First-principles data

wurtzite GaN [P63mc], Ag on Ga's site, in its lowest form at each charge by DFT-HSE06 (remark: a doubtful electronic state; not checked against measurements) => formation energy relative to the unstrained crystal at -1.5% hydrostatic volume strain, charge -1, Fermi energy at the valence band edge 151 meV, formation energy relative to the unstrained crystal at +1.5% hydrostatic volume strain, charge -1, Fermi energy at the valence band edge -149 meV, formation energy at +2% (001) biaxial strain relative to the unstrained crystal, charge state -1, Fermi level at the valence band maximum -502 meV, strain-induced shift in formation energy for the lowest-energy defect orientation, uniaxial stress along [100], +1% strain, q = -1, EF = E_VBM -101 meV
alpha-MoSi2 [I4/mmm], Ge on Mo's site by DFT-PBEsol (remark: not checked against measurements) => hydrostatic strain-induced shift in formation energy at ΔV/V = -1.5% 163 meV, hydrostatic strain-induced shift in formation energy at ΔV/V = +1.5% -170 meV, E_f(ε) − E_f(0) for biaxial strain ε = -2% in the (001) plane 374 meV, E_f(ε) − E_f(0) for biaxial strain ε = +2% in the (001) plane -554 meV, formation energy change ΔE_form (uniaxial stress ∥ [100], -1% strain) 68 meV, formation energy change ΔE_form (uniaxial stress ∥ [100], +1% strain) -100 meV
cubic Y2O3 [Ia-3, no. 206], silicon substitutional on yttrium, energetically preferred configuration in each charge state by DFT-HSE06 (remark: not checked against measurements) => formation energy relative to the unstrained crystal at -1.5% hydrostatic volume strain, charge +1, Fermi energy at the valence band edge -172 meV, formation energy relative to the unstrained crystal at +1.5% hydrostatic volume strain, charge +1, Fermi energy at the valence band edge 155 meV, change in defect formation energy at -2% biaxial strain in the (001) plane, most favorable orientation, charge state +1, Fermi level at the VBM -286 meV, change in defect formation energy at +2% biaxial strain in the (001) plane, most favorable orientation, charge state +1, Fermi level at the VBM 152 meV, strain-induced shift in formation energy for the lowest-energy defect orientation, uniaxial stress along [110], -1% strain, q = +1, EF = E_VBM -56 meV, strain-induced shift in formation energy for the lowest-energy defect orientation, uniaxial stress along [110], +1% strain, q = +1, EF = E_VBM 7 meV
wurtzite AlN [P63mc], Zn on Al's site next to interstitial H, in its lowest form at each charge by DFT-HSE06 (remark: the pair may not be bound; not checked against measurements) => formation energy relative to the unstrained crystal at -1.5% hydrostatic volume strain, charge -2, Fermi energy at the valence band edge 168 meV, formation energy relative to the unstrained crystal at +1.5% hydrostatic volume strain, charge -2, Fermi energy at the valence band edge -170 meV, formation energy at -2% (001) biaxial strain relative to the unstrained crystal, charge state -2, Fermi level at the valence band maximum 576 meV, formation energy at +2% (001) biaxial strain relative to the unstrained crystal, charge state -2, Fermi level at the valence band maximum -640 meV, strain-induced shift in formation energy for the lowest-energy defect orientation, uniaxial stress along [100], -1% strain, q = -2, EF = E_VBM 113 meV, strain-induced shift in formation energy for the lowest-energy defect orientation, uniaxial stress along [100], +1% strain, q = -2, EF = E_VBM -118 meV
θ-CuAl2, ruthenium substitutional on copper by DFT-PBEsol (remark: not checked against measurements) => hydrostatic strain-induced shift in formation energy at ΔV/V = -1.5% 35 meV, hydrostatic strain-induced shift in formation energy at ΔV/V = +1.5% -32 meV, E_f(ε) − E_f(0) for biaxial strain ε = -2% in the (001) plane 82 meV, E_f(ε) − E_f(0) for biaxial strain ε = +2% in the (001) plane -76 meV, formation energy change ΔE_form (uniaxial stress ∥ [100], -1% strain) 13 meV, formation energy change ΔE_form (uniaxial stress ∥ [100], +1% strain) -12 meV
monoclinic InGaZnO4 [P2/m, no. 10], zinc–zinc complex (Zn_Ga–Zn_Ga), ordered cations, ground-state configuration in each charge state by DFT-HSE06 (remark: the supercell may bias an open shell's anisotropy; not checked against measurements) => ΔEf (q = 0) at a hydrostatic volume change ΔV/V0 = -1.5% 123 meV, ΔEf (q = 0) at a hydrostatic volume change ΔV/V0 = +1.5% -129 meV, formation enthalpy change of the defect in charge state 0 with -2% equibiaxial strain in the (001) plane 111 meV, formation enthalpy change of the defect in charge state 0 with +2% equibiaxial strain in the (001) plane -77 meV, formation energy change ΔE_form of the defect in charge state 0 (uniaxial stress ∥ [100], -1% strain) 12 meV, formation energy change ΔE_form of the defect in charge state 0 (uniaxial stress ∥ [100], +1% strain) -13 meV
Si-I, hafnium at an interstitial site, energetically preferred configuration in each charge state by DFT-HSE06 (remark: the spin is unsure) => ΔEf (q = 0) at a hydrostatic volume change ΔV/V0 = -1.5% 106 meV, ΔEf (q = 0) at a hydrostatic volume change ΔV/V0 = +1.5% -101 meV, change in defect formation energy at -2% biaxial strain in the (001) plane, most favorable orientation, charge state 0 134 meV, change in defect formation energy at +2% biaxial strain in the (001) plane, most favorable orientation, charge state 0 -235 meV, strain-induced shift in formation energy for the lowest-energy defect orientation, uniaxial stress along [110], -1% strain, q = 0 29 meV, strain-induced shift in formation energy for the lowest-energy defect orientation, uniaxial stress along [110], +1% strain, q = 0 -52 meV
B20 CoSi [P213, no. 198], titanium substitutional on cobalt by DFT-PBEsol (remark: not checked against measurements) => hydrostatic strain-induced shift in formation energy at ΔV/V = -1.5% 215 meV, hydrostatic strain-induced shift in formation energy at ΔV/V = +1.5% -209 meV, E_f(ε) − E_f(0) for biaxial strain ε = -2% in the (001) plane 356 meV, E_f(ε) − E_f(0) for biaxial strain ε = +2% in the (001) plane -328 meV, formation energy change ΔE_form (uniaxial stress ∥ [100], -1% strain) 63 meV, formation energy change ΔE_form (uniaxial stress ∥ [100], +1% strain) -60 meV
cubic Nb [Im-3m, no. 229], substitutional cadmium by DFT-PBEsol (remark: this method makes the host too soft in shear; this method missed its lab check) => hydrostatic strain-induced shift in formation energy at ΔV/V = -1.5% 27 meV, hydrostatic strain-induced shift in formation energy at ΔV/V = +1.5% -30 meV, E_f(ε) − E_f(0) for biaxial strain ε = -2% in the (110) plane 33 meV, E_f(ε) − E_f(0) for biaxial strain ε = +2% in the (110) plane 15 meV, formation energy change ΔE_form (uniaxial stress ∥ [100], -1% strain) 4 meV, formation energy change ΔE_form (uniaxial stress ∥ [100], +1% strain) -7 meV
zinc-blende Si0.5Ge0.5, iron at an interstitial site, ordered phase of the alloy, minimum-energy defect configuration at each q by DFT-HSE06 (remark: not checked against measurements) => formation energy relative to the unstrained crystal at -1.5% hydrostatic volume strain, charge +1, Fermi energy at the valence band edge 59 meV, formation energy relative to the unstrained crystal at +1.5% hydrostatic volume strain, charge +1, Fermi energy at the valence band edge -56 meV, change in defect formation energy at -2% biaxial strain in the (001) plane, most favorable orientation, charge state +1, Fermi level at the VBM 199 meV, change in defect formation energy at +2% biaxial strain in the (001) plane, most favorable orientation, charge state +1, Fermi level at the VBM 74 meV, strain-induced shift in formation energy for the lowest-energy defect orientation, uniaxial stress along [110], -1% strain, q = +1, EF = E_VBM 91 meV, strain-induced shift in formation energy for the lowest-energy defect orientation, uniaxial stress along [110], +1% strain, q = +1, EF = E_VBM 14 meV
B2 NiAl, cadmium substitutional on nickel by DFT-PBEsol (remark: not checked against measurements) => hydrostatic strain-induced shift in formation energy at ΔV/V = -1.5% 184 meV, hydrostatic strain-induced shift in formation energy at ΔV/V = +1.5% -178 meV, E_f(ε) − E_f(0) for biaxial strain ε = -2% in the (001) plane 171 meV, E_f(ε) − E_f(0) for biaxial strain ε = +2% in the (001) plane -167 meV, formation energy change ΔE_form (uniaxial stress ∥ [100], -1% strain) 25 meV, formation energy change ΔE_form (uniaxial stress ∥ [100], +1% strain) -26 meV
monoclinic ZrO2 [P21/c], interstitial F, in its lowest form at each charge by DFT-HSE06 (remark: not checked against measurements) => formation energy relative to the unstrained crystal at -1.5% hydrostatic volume strain, charge -1, Fermi energy at the valence band edge 53 meV, formation energy relative to the unstrained crystal at +1.5% hydrostatic volume strain, charge -1, Fermi energy at the valence band edge -31 meV, formation energy at -2% (001) biaxial strain relative to the unstrained crystal, charge state -1, Fermi level at the valence band maximum 103 meV, strain-induced shift in formation energy for charge state q = -1 with EF at the valence band maximum, uniaxial stress along [100], ε = -1% 2 meV, strain-induced shift in formation energy for charge state q = -1 with EF at the valence band maximum, uniaxial stress along [100], ε = +1% -13 meV
3C-GaP, oxygen–vacancy complex (O_P–V_Ga), energetically preferred configuration in each charge state by DFT-HSE06 (remark: not checked against measurements) => formation energy relative to the unstrained crystal at -1.5% hydrostatic volume strain, charge -1, Fermi energy at the valence band edge -198 meV, formation energy relative to the unstrained crystal at +1.5% hydrostatic volume strain, charge -1, Fermi energy at the valence band edge 172 meV, change in defect formation energy at +2% biaxial strain in the (001) plane, most favorable orientation, charge state -1, Fermi level at the VBM 39 meV, strain-induced shift in formation energy for the lowest-energy defect orientation, uniaxial stress along [110], -1% strain, q = -1, EF = E_VBM -202 meV, strain-induced shift in formation energy for the lowest-energy defect orientation, uniaxial stress along [110], +1% strain, q = -1, EF = E_VBM -13 meV
alpha-quartz SiO2 [P3221, no. 154], chromium substitutional on silicon, energetically preferred configuration in each charge state by DFT-HSE06 (remark: the supercell may bias an open shell's anisotropy; not checked against measurements) => formation energy relative to the unstrained crystal at -1.5% hydrostatic volume strain, charge -1, Fermi energy at the valence band edge 52 meV, formation energy relative to the unstrained crystal at +1.5% hydrostatic volume strain, charge -1, Fermi energy at the valence band edge -53 meV, formation energy at -2% (001) biaxial strain relative to the unstrained crystal, charge state -1, Fermi level at the valence band maximum 163 meV, formation energy at +2% (001) biaxial strain relative to the unstrained crystal, charge state -1, Fermi level at the valence band maximum -184 meV, strain-induced shift in formation energy for the lowest-energy defect orientation, uniaxial stress along [100], -1% strain, q = -1, EF = E_VBM 7 meV, strain-induced shift in formation energy for the lowest-energy defect orientation, uniaxial stress along [100], +1% strain, q = -1, EF = E_VBM -74 meV
cubic diamond (C), carbon–hydrogen complex (C_i–H_i), energetically preferred configuration in each charge state by DFT-HSE06 => formation energy relative to the unstrained crystal at -1.5% hydrostatic volume strain, charge -1, Fermi energy at the valence band edge 569 meV, formation energy relative to the unstrained crystal at +1.5% hydrostatic volume strain, charge -1, Fermi energy at the valence band edge -555 meV, change in defect formation energy at -2% biaxial strain in the (001) plane, most favorable orientation, charge state -1, Fermi level at the VBM 366 meV, change in defect formation energy at +2% biaxial strain in the (001) plane, most favorable orientation, charge state -1, Fermi level at the VBM -1942 meV, strain-induced shift in formation energy for the lowest-energy defect orientation, uniaxial stress along [110], -1% strain, q = -1, EF = E_VBM 55 meV, strain-induced shift in formation energy for the lowest-energy defect orientation, uniaxial stress along [110], +1% strain, q = -1, EF = E_VBM -513 meV
rock-salt TiC [Fm-3m], Ge on Ti's site by DFT-PBEsol (remark: not checked against measurements) => hydrostatic strain-induced shift in formation energy at ΔV/V = -1.5% 20 meV, hydrostatic strain-induced shift in formation energy at ΔV/V = +1.5% -21 meV, E_f(ε) − E_f(0) for biaxial strain ε = -2% in the (001) plane 10 meV, E_f(ε) − E_f(0) for biaxial strain ε = +2% in the (001) plane -88 meV, formation energy change ΔE_form (uniaxial stress ∥ [100], -1% strain) 2 meV, formation energy change ΔE_form (uniaxial stress ∥ [100], +1% strain) -14 meV
cubic BN, zinc substitutional on boron, energetically preferred configuration in each charge state by DFT-HSE06 (remark: not checked against measurements) => formation energy relative to the unstrained crystal at -1.5% hydrostatic volume strain, charge +1, Fermi energy at the valence band edge 364 meV, formation energy relative to the unstrained crystal at +1.5% hydrostatic volume strain, charge +1, Fermi energy at the valence band edge -355 meV, change in defect formation energy at -2% biaxial strain in the (001) plane, most favorable orientation, charge state +1, Fermi level at the VBM 711 meV, strain-induced shift in formation energy for the lowest-energy defect orientation, uniaxial stress along [110], -1% strain, q = +1, EF = E_VBM 208 meV, strain-induced shift in formation energy for the lowest-energy defect orientation, uniaxial stress along [110], +1% strain, q = +1, EF = E_VBM -198 meV
alpha-Al2O3 [R-3c], N on O's site next to N on O's site, in its lowest form at each charge by DFT-HSE06 (remark: the supercell may bias an open shell's anisotropy; not checked against measurements) => formation energy relative to the unstrained crystal at -1.5% hydrostatic volume strain, charge +2, Fermi energy at the valence band edge 198 meV, formation energy relative to the unstrained crystal at +1.5% hydrostatic volume strain, charge +2, Fermi energy at the valence band edge -197 meV, formation energy at -2% (001) biaxial strain relative to the unstrained crystal, charge state +2, Fermi level at the valence band maximum 609 meV, formation energy at +2% (001) biaxial strain relative to the unstrained crystal, charge state +2, Fermi level at the valence band maximum -215 meV, strain-induced shift in formation energy for the lowest-energy defect orientation, uniaxial stress along [100], -1% strain, q = +2, EF = E_VBM 94 meV, strain-induced shift in formation energy for the lowest-energy defect orientation, uniaxial stress along [100], +1% strain, q = +2, EF = E_VBM -64 meV
3C-SiC [F-43m], B on C's site next to P on Si's site, in its lowest form at each charge by DFT-HSE06 (remark: not checked against measurements) => formation energy relative to the unstrained crystal at -1.5% hydrostatic volume strain, charge +1, Fermi energy at the valence band edge 48 meV, formation energy relative to the unstrained crystal at +1.5% hydrostatic volume strain, charge +1, Fermi energy at the valence band edge -48 meV, change in defect formation energy at -2% biaxial strain in the (001) plane, most favorable orientation, charge state +1, Fermi level at the VBM 62 meV, change in defect formation energy at +2% biaxial strain in the (001) plane, most favorable orientation, charge state +1, Fermi level at the VBM -14 meV, strain-induced shift in formation energy for the lowest-energy defect orientation, uniaxial stress along [110], -1% strain, q = +1, EF = E_VBM 19 meV, strain-induced shift in formation energy for the lowest-energy defect orientation, uniaxial stress along [110], +1% strain, q = +1, EF = E_VBM 0 meV
MnP-type NiSi [Pnma], As on Si's site by DFT-PBEsol (remark: not checked against measurements) => hydrostatic strain-induced shift in formation energy at ΔV/V = -1.5% 59 meV, hydrostatic strain-induced shift in formation energy at ΔV/V = +1.5% -57 meV, E_f(ε) − E_f(0) for biaxial strain ε = -2% in the (001) plane 105 meV, E_f(ε) − E_f(0) for biaxial strain ε = +2% in the (001) plane -91 meV, formation energy change ΔE_form (uniaxial stress ∥ [100], -1% strain) 12 meV, formation energy change ΔE_form (uniaxial stress ∥ [100], +1% strain) -12 meV
zinc-blende GaAs, ruthenium at an interstitial site, energetically preferred configuration in each charge state by DFT-HSE06 => ΔEf (q = 0) at a hydrostatic volume change ΔV/V0 = -1.5% 61 meV, ΔEf (q = 0) at a hydrostatic volume change ΔV/V0 = +1.5% -57 meV, change in defect formation energy at -2% biaxial strain in the (001) plane, most favorable orientation, charge state 0 87 meV, change in defect formation energy at +2% biaxial strain in the (001) plane, most favorable orientation, charge state 0 -95 meV, strain-induced shift in formation energy for the lowest-energy defect orientation, uniaxial stress along [110], -1% strain, q = 0 21 meV, strain-induced shift in formation energy for the lowest-energy defect orientation, uniaxial stress along [110], +1% strain, q = 0 -23 meV
B3 AlAs, hydrogen–hydrogen complex (H_i–H_i), energetically preferred configuration in each charge state by DFT-HSE06 (remark: not checked against measurements) => ΔEf (q = 0) at a hydrostatic volume change ΔV/V0 = -1.5% 34 meV, ΔEf (q = 0) at a hydrostatic volume change ΔV/V0 = +1.5% -33 meV, change in defect formation energy at -2% biaxial strain in the (001) plane, most favorable orientation, charge state 0 44 meV, change in defect formation energy at +2% biaxial strain in the (001) plane, most favorable orientation, charge state 0 -59 meV, strain-induced shift in formation energy for the lowest-energy defect orientation, uniaxial stress along [110], -1% strain, q = 0 9 meV, strain-induced shift in formation energy for the lowest-energy defect orientation, uniaxial stress along [110], +1% strain, q = 0 -17 meV
hexagonal La2O3 [P-3m1], N on O's site next to N on O's site, in its lowest form at each charge by DFT-HSE06 (remark: the pair may not be bound; not checked against measurements) => formation energy relative to the unstrained crystal at -1.5% hydrostatic volume strain, charge -2, Fermi energy at the valence band edge 83 meV, formation energy relative to the unstrained crystal at +1.5% hydrostatic volume strain, charge -2, Fermi energy at the valence band edge -92 meV, formation energy at -2% (001) biaxial strain relative to the unstrained crystal, charge state -2, Fermi level at the valence band maximum 200 meV, formation energy at +2% (001) biaxial strain relative to the unstrained crystal, charge state -2, Fermi level at the valence band maximum -450 meV, strain-induced shift in formation energy for the lowest-energy defect orientation, uniaxial stress along [100], -1% strain, q = -2, EF = E_VBM -47 meV, strain-induced shift in formation energy for the lowest-energy defect orientation, uniaxial stress along [100], +1% strain, q = -2, EF = E_VBM -63 meV
tetragonal HfSiO4 [I41/amd, no. 141], phosphorus–hydrogen complex (P_Si–H_i), energetically preferred configuration in each charge state by DFT-HSE06 (remark: not checked against measurements) => ΔEf (q = 0) at a hydrostatic volume change ΔV/V0 = -1.5% -1 meV, ΔEf (q = 0) at a hydrostatic volume change ΔV/V0 = +1.5% -3 meV, formation enthalpy change of the defect in charge state 0 with -2% equibiaxial strain in the (001) plane -46 meV, formation enthalpy change of the defect in charge state 0 with +2% equibiaxial strain in the (001) plane 8 meV, strain-induced shift in formation energy for the lowest-energy defect orientation, uniaxial stress along [100], -1% strain, q = 0 -20 meV, strain-induced shift in formation energy for the lowest-energy defect orientation, uniaxial stress along [100], +1% strain, q = 0 -4 meV